Computed values

K3NaMo2O8 (C2/c) | DFT-r2SCAN | density: 3.23 g/cm³ | energy above competing phases: 1 meV/atom | cohesive energy: 4.95 eV/atom
trigonal strontium gallium tin hydride (SrGaSnH) (P3m1, No. 156) | DFT-r2SCAN | density: 5.20 g/cm³ | energy above competing phases: -9 meV/atom | cohesive energy: 3.11 eV/atom
orthorhombic AsSeI (Pna2_1, No. 33) | r2SCAN+rVV10 | density: 5.18 g/cm³ | cohesive energy: 2.59 eV/atom
MoSn5Se2 (P-3m1) | r2SCAN+rVV10 | density: 7.03 g/cm³ | energy above competing phases: 82 meV/atom | cohesive energy: 3.79 eV/atom | states at Fermi level: 0.34 per eV per atom